a-InGaZnO4 (cooling rate 3 K/ps), Zn atom (neighbours O at 1.95, 2.00, 2.02 and 2.12 Å; nearest metal Zn at 2.80 Å; 1.88 Å from the defect) at an O vacancy (charge +1; the missing O was bonded to 1 In, 1 Ga and 2 Zn; nearest metals Ga at 1.8 Å, Zn at 1.9 Å, In at 2.5 Å, Zn at 2.8 Å and Ga at 3.6 Å) by LAK on r²SCAN geometries (remark: not checked against measurements; a learned potential made the glass; it may ionize in a larger cell; the isotropic part lacks core polarization; this form is never the stable one in HSE06) => ⁶⁷Zn Fermi contact coupling constant 35.5 MHz, principal value of A(⁶⁷Zn) with the smallest magnitude 31.0 MHz, zinc-67 principal hyperfine parameter A of intermediate magnitude 34.3 MHz, ⁶⁷Zn HFC tensor principal value of greatest magnitude 41.0 MHz
amorphous Ga-Zn oxide (Ga:Zn = 1:2), Zn atom (neighbours O at 2.01, 2.03 and 2.15 Å; nearest metal Zn at 2.90 Å; 1.8 Å from the defect) with the most spin in its sphere at an O vacancy (charge +1; the missing O was bonded to 4 Zn; nearest metals Zn at 1.8 Å, Zn at 2.4 Å, Zn at 2.5 Å, Zn at 2.5 Å and Ga at 3.2 Å) by LAK on r²SCAN geometries (remark: not checked against measurements; a learned potential made the glass; the isotropic part lacks core polarization; this form is never the stable one in HSE06) => ⁶⁷Zn Fermi contact coupling constant 546 MHz, principal value of A(⁶⁷Zn) with the smallest magnitude 536 MHz, zinc-67 principal hyperfine parameter A of intermediate magnitude 537 MHz, ⁶⁷Zn HFC tensor principal value of greatest magnitude 565 MHz
amorphous gallium-zinc oxide (1:1 Ga:Zn), Zn atom (neighbours O at 2.00, 2.13, 2.14 and 2.24 Å; nearest metal Zn at 2.81 Å; 1.55 Å from the defect) with the most spin in its sphere at an O vacancy (charge +1; the missing O was bonded to 1 Ga and 3 Zn; nearest metals Zn at 1.6 Å, Zn at 1.7 Å, Zn at 2.4 Å, Ga at 3.1 Å and Ga at 3.3 Å) by LAK on r²SCAN geometries (remark: not checked against measurements; a learned potential made the glass; the isotropic part lacks core polarization; this form is never the stable one in HSE06) => ⁶⁷Zn Fermi contact coupling constant 321 MHz, principal value of A(⁶⁷Zn) with the smallest magnitude 310 MHz, zinc-67 principal hyperfine parameter A of intermediate magnitude 310 MHz, ⁶⁷Zn HFC tensor principal value of greatest magnitude 343 MHz
amorphous multicomponent oxide with In, Ga and Zn cations in a mole ratio of 1:3:2, Zn atom (neighbours O at 1.90, 1.94 and 2.06 Å; H at 1.62 Å; nearest metal Ga at 2.99 Å; 1.62 Å from the defect) at interstitial H (charge 0; as H on metal; nearest metals Zn at 1.6 Å, In at 2.2 Å, Ga at 2.5 Å, Ga at 3.1 Å and Ga at 3.2 Å) by r2SCAN (remark: a learned potential made the glass; the structure isn't a minimum in HSE06; the isotropic part lacks core polarization; this form is never the stable one in HSE06) => ⁶⁷Zn Fermi contact coupling constant 19.5 MHz, principal value of A(⁶⁷Zn) with the smallest magnitude 13.5 MHz, zinc-67 principal hyperfine parameter A of intermediate magnitude 14.4 MHz, ⁶⁷Zn HFC tensor principal value of greatest magnitude 30.6 MHz
amorphous indium-zinc oxide (1:5 In:Zn), Zn atom (neighbours O at 1.92, 1.92 and 2.04 Å; nearest metal Zn at 2.69 Å; 1.98 Å from the defect) at an O vacancy (charge +1; the missing O was bonded to 1 In and 3 Zn; nearest metals Zn at 2.0 Å, In at 2.0 Å, Zn at 2.3 Å, Zn at 2.4 Å and Zn at 3.6 Å) by r2SCAN (remark: not checked against measurements; a learned potential made the glass; the isotropic part lacks core polarization; this form is never the stable one in HSE06) => ⁶⁷Zn Fermi contact coupling constant 83.0 MHz, principal value of A(⁶⁷Zn) with the smallest magnitude 75.0 MHz, zinc-67 principal hyperfine parameter A of intermediate magnitude 79.0 MHz, ⁶⁷Zn HFC tensor principal value of greatest magnitude 97.0 MHz
amorphous multicomponent oxide with In, Ga and Zn cations in a mole ratio of 2:1:3, Zn atom (neighbours O at 1.92, 1.93, 1.97 and 1.97 Å; nearest metal Ga at 2.93 Å; 4.37 Å from the defect) at an O vacancy holding one H (charge 0; as H on metal; the missing O was bonded to 2 In, 1 Ga and 1 Zn; nearest metals Zn at 2.1 Å, In at 2.2 Å, In at 2.2 Å, Ga at 2.2 Å and Zn at 3.4 Å) by r2SCAN (remark: not checked against measurements; a learned potential made the glass; the isotropic part lacks core polarization; this form is never the stable one in HSE06) => ⁶⁷Zn Fermi contact coupling constant -10.6 MHz, principal value of A(⁶⁷Zn) with the smallest magnitude -10.1 MHz, zinc-67 principal hyperfine parameter A of intermediate magnitude -10.5 MHz, ⁶⁷Zn HFC tensor principal value of greatest magnitude -11.3 MHz
amorphous In-Zn oxide (In:Zn = 1:1), Zn atom (neighbours O at 1.96, 1.98, 2.00 and 2.14 Å; H at 1.72 Å; nearest metal In at 3.06 Å; 1.72 Å from the defect) at interstitial H (charge 0; as H on metal; nearest metals Zn at 1.7 Å, Zn at 1.9 Å, Zn at 2.5 Å, Zn at 3.1 Å and Zn at 3.1 Å) by LAK on r²SCAN geometries (remark: a learned potential made the glass; the structure isn't a minimum in HSE06; the isotropic part lacks core polarization; this form is never the stable one in HSE06) => ⁶⁷Zn Fermi contact coupling constant -36.8 MHz, principal value of A(⁶⁷Zn) with the smallest magnitude -18.8 MHz, zinc-67 principal hyperfine parameter A of intermediate magnitude -38.9 MHz, ⁶⁷Zn HFC tensor principal value of greatest magnitude -52.7 MHz
amorphous gallium-zinc oxide (1:5 Ga:Zn), Zn atom (neighbours O at 1.92, 1.97 and 2.00 Å; nearest metal Zn at 2.91 Å; 2.0 Å from the defect) at an O vacancy (charge +1; the missing O was bonded to 4 Zn; nearest metals Zn at 1.5 Å, Zn at 2.0 Å, Zn at 2.0 Å, Zn at 2.9 Å and Zn at 3.5 Å) by HSE06 on r²SCAN geometries (remark: not checked against measurements; a learned potential made the glass; the isotropic part lacks core polarization; this form is never the stable one in HSE06) => ⁶⁷Zn Fermi contact coupling constant 170 MHz, principal value of A(⁶⁷Zn) with the smallest magnitude 160 MHz, zinc-67 principal hyperfine parameter A of intermediate magnitude 162 MHz, ⁶⁷Zn HFC tensor principal value of greatest magnitude 188 MHz
amorphous multicomponent oxide with In, Ga and Zn cations in a mole ratio of 1:3:6, Zn atom (neighbours O at 1.83 and 1.85 Å; nearest metal Ga at 2.61 Å; 2.53 Å from the defect) at an O vacancy holding one H (charge 0; as H on metal; the missing O was bonded to 2 Ga and 1 Zn; nearest metals Ga at 1.8 Å, Zn at 2.0 Å, Ga at 2.4 Å, Zn at 2.5 Å and Zn at 3.1 Å) by HSE06 on r²SCAN geometries (remark: not checked against measurements; a learned potential made the glass; it may ionize in a larger cell; the isotropic part lacks core polarization; this form is never the stable one in HSE06) => ⁶⁷Zn Fermi contact coupling constant 201 MHz, principal value of A(⁶⁷Zn) with the smallest magnitude 185 MHz, zinc-67 principal hyperfine parameter A of intermediate magnitude 197 MHz, ⁶⁷Zn HFC tensor principal value of greatest magnitude 223 MHz
amorphous multicomponent oxide with In, Ga and Zn cations in a mole ratio of 1:1:4, Zn atom (neighbours O at 1.97, 2.04 and 2.06 Å; nearest metal Zn at 2.74 Å; 1.7 Å from the defect) with the most spin in its sphere at an O vacancy (charge +1; the missing O was bonded to 1 In and 3 Zn; nearest metals Zn at 1.7 Å, Zn at 1.7 Å, Zn at 1.9 Å, In at 2.4 Å and Ga at 3.6 Å) by HSE06 on r²SCAN geometries (remark: not checked against measurements; a learned potential made the glass; the isotropic part lacks core polarization; this form is never the stable one in HSE06) => ⁶⁷Zn Fermi contact coupling constant 298 MHz, principal value of A(⁶⁷Zn) with the smallest magnitude 290 MHz, zinc-67 principal hyperfine parameter A of intermediate magnitude 291 MHz, ⁶⁷Zn HFC tensor principal value of greatest magnitude 314 MHz
amorphous indium-zinc oxide (1:2 In:Zn), Zn atom (neighbours O at 1.85, 1.97 and 1.99 Å; nearest metal Zn at 2.85 Å; 2.02 Å from the defect) at an O vacancy (charge +1; the missing O was bonded to 2 In and 2 Zn; nearest metals In at 1.8 Å, Zn at 2.0 Å, In at 2.6 Å, Zn at 3.0 Å and Zn at 3.0 Å) by HSE06 on r²SCAN geometries (remark: not checked against measurements; a learned potential made the glass; the isotropic part lacks core polarization; this form is never the stable one in HSE06) => ⁶⁷Zn Fermi contact coupling constant 96.0 MHz, principal value of A(⁶⁷Zn) with the smallest magnitude 88.0 MHz, zinc-67 principal hyperfine parameter A of intermediate magnitude 89.0 MHz, ⁶⁷Zn HFC tensor principal value of greatest magnitude 110 MHz
amorphous multicomponent oxide with In, Ga and Zn cations in a mole ratio of 1:1:2, metal with the most spin at an O vacancy (charge +1) by HSE06 on r²SCAN geometries (remark: not checked against measurements; a learned potential made the glass; the isotropic part lacks core polarization; such forms are almost never the stable ones; most sites may ionize in a larger cell) => isotropic ⁶⁷Zn hyperfine coupling (mean over 4 sites where that is Zn) 284 MHz, isotropic ⁶⁷Zn hyperfine coupling (lowest of 4 sites where that is Zn) 218 MHz, isotropic ⁶⁷Zn hyperfine coupling (highest of 4 sites where that is Zn) 371 MHz, scatter (1σ) of the isotropic ⁶⁷Zn hyperfine coupling (over 4 sites where that is Zn) 65 MHz
amorphous Ga-Zn oxide (Ga:Zn = 2:1), Zn atom (neighbours O at 1.85, 1.89 and 1.91 Å; nearest metal Ga at 2.89 Å; 4.3 Å from the defect) at an O vacancy (charge +1; the missing O was bonded to 3 Ga; nearest metals Ga at 1.9 Å, Ga at 2.1 Å, Ga at 2.4 Å, Ga at 2.8 Å and Zn at 3.1 Å) by HSE06 on r²SCAN geometries (remark: not checked against measurements; a learned potential made the glass; the isotropic part lacks core polarization; this form is never the stable one in HSE06) => ⁶⁷Zn Fermi contact coupling constant 16.3 MHz, principal value of A(⁶⁷Zn) with the smallest magnitude 15.7 MHz, zinc-67 principal hyperfine parameter A of intermediate magnitude 16.1 MHz, ⁶⁷Zn HFC tensor principal value of greatest magnitude 17.1 MHz
amorphous multicomponent oxide with In, Ga and Zn cations in a mole ratio of 3:1:1, Zn atom (neighbours O at 1.93, 1.97, 2.03 and 2.08 Å; H at 1.72 Å; nearest metal In at 3.02 Å; 1.72 Å from the defect) at interstitial H (charge 0; as H on metal; nearest metals Zn at 1.7 Å, In at 1.9 Å, In at 3.4 Å, In at 3.5 Å and Zn at 3.6 Å) by r2SCAN (remark: a learned potential made the glass; the structure isn't a minimum in HSE06; the isotropic part lacks core polarization; this form is never the stable one in HSE06) => ⁶⁷Zn Fermi contact coupling constant -61.8 MHz, principal value of A(⁶⁷Zn) with the smallest magnitude -42.6 MHz, zinc-67 principal hyperfine parameter A of intermediate magnitude -64.0 MHz, ⁶⁷Zn HFC tensor principal value of greatest magnitude -78.7 MHz
amorphous indium-zinc oxide (1:3 In:Zn), Zn atom (neighbours O at 1.97, 2.02, 2.03 and 2.03 Å; nearest metal Zn at 2.69 Å; 5.11 Å from the defect) at an O vacancy (charge +1; the missing O was bonded to 1 In and 3 Zn; nearest metals Zn at 1.9 Å, Zn at 2.0 Å, Zn at 2.1 Å, In at 2.2 Å and Zn at 3.1 Å) by r2SCAN (remark: not checked against measurements; a learned potential made the glass; it may ionize in a larger cell; the isotropic part lacks core polarization; this form is never the stable one in HSE06) => ⁶⁷Zn Fermi contact coupling constant 10.6 MHz, principal value of A(⁶⁷Zn) with the smallest magnitude 10.1 MHz, zinc-67 principal hyperfine parameter A of intermediate magnitude 10.3 MHz, ⁶⁷Zn HFC tensor principal value of greatest magnitude 11.5 MHz
amorphous multicomponent oxide with In, Ga and Zn cations in a mole ratio of 1:2:1, Zn atom (neighbours O at 1.91, 1.97, 2.05 and 2.12 Å; nearest metal In at 3.04 Å; 2.04 Å from the defect) at an O vacancy (charge +1; the missing O was bonded to 2 Ga and 1 Zn; nearest metals Ga at 1.7 Å, Zn at 2.0 Å, Ga at 2.6 Å, Zn at 3.4 Å and Ga at 3.5 Å) by HSE06 on r²SCAN geometries (remark: not checked against measurements; a learned potential made the glass; the isotropic part lacks core polarization; this form is never the stable one in HSE06) => ⁶⁷Zn Fermi contact coupling constant 10.3 MHz, principal value of A(⁶⁷Zn) with the smallest magnitude 6.7 MHz, zinc-67 principal hyperfine parameter A of intermediate magnitude 9.7 MHz, ⁶⁷Zn HFC tensor principal value of greatest magnitude 14.6 MHz